Calculated properties

1. NbCeO₄ (I4₁/a): DFT-r2SCAN average DOS within approximately ±0.4 eV of the Fermi level 0.730 states/eV per atom, spin polarisation in the vicinity of the Fermi level 91.54 %, largest local magnetic moment (spin contribution) 0.895 μ_B
2. Li2CuRhO4 (P2/m), Al substituting for Cu, 1 in 4: DFT-PBEsol average DOS within approximately ±0.4 eV of the Fermi level 0.413 states/eV per atom, spin polarisation in the vicinity of the Fermi level -1.99 %, total spin magnetic moment of the cell 2.478 μ_B, largest local magnetic moment (spin contribution) 0.316 μ_B
3. Ga2SeS (Cm): r2SCAN+D3(BJ) calculated bandgap energy 1.69 eV
4. Hf₃NaO₆ (Cm): DFT-r2SCAN crystal density 8.763 g/cc, mean NN distance 2.082 Å, a-axis length 14.16 Å, unit cell dimension b 3.170 Å, unit-cell parameter c 5.530 Å, β (conventional cell) 91.92 deg